HfW₄C₅ [R-3m, no. 166] was studied in PET-OMat-S (machine-learned potential), where its bulk modulus B equals 312 GPa.

rock-salt YS [Fm-3m] was studied in r²SCAN, where its density of states at the Fermi level equals 0.451 states/eV per atom and its mean carrier speed at the Fermi energy equals 8.855 10⁵ m/s.

Within rev-vdW-DF2, SnReSe4 [P-3m1] (at 2 GPa) is found to have a ΔV/V of -4.443 %.

Within LDA, PbCdTe2 [P-6m2] is found to have a cell volume per atom of 38.0 Å3/atom.

Within PBE, T′-La438 (+1% biaxial strain in the (001) plane) (remark: doubtful) is found to have an average DOS within approximately ±0.4 eV of the Fermi level of 0.276 states/eV per atom.

Within r²SCAN, InAl₂As₃ [P3m1, no. 156] is found to have a speed of sound (shear waves, polycrystal) of 2.953 km s⁻¹ and a Debye temperature (elastic) of 336.1 K.

ordered Ge₁.₅Si₁.₅N₄ [Pm, no. 6] (-1.5% uniaxial strain along [100]) was studied in PET-OMAD-S+D3(BJ) (machine-learned potential), where its cell volume per atom equals 11.2 Å3/atom.

Within non-SCC DFTB (tight binding), beta-quartz silica (+1.5% uniaxial strain along [1-100], other dimensions held) is found to have a strain energy of 1.898 meV/atom and a σ (uniaxial, tension positive) of 3.117 GPa.

A 2D sheet of Ga₂NCl was studied in HSE06@PBE, where its electron affinity equals 3.23 eV.

CdInAlO₄ [R3m, no. 160] (-1.5% uniaxial strain along [0001]) was studied in PBEsol, where its strain energy equals 1.665 meV/atom and its σ (uniaxial, tension positive) equals -2.851 GPa.

Within PBE+U, BaMnOF4 [Fdd2] is found to have a cell volume per atom of 14.7 Å3/atom.

Within PBEsol, a sheet of TaMoO4 (+1.5% biaxial strain in its plane) is found to have an average DOS within approximately ±0.2 eV of the Fermi level of 0.281 states/eV per atom, a strain energy of 10.06 meV/atom and a mean in-plane 2D stress (positive = tensile) of 4.533 N/m.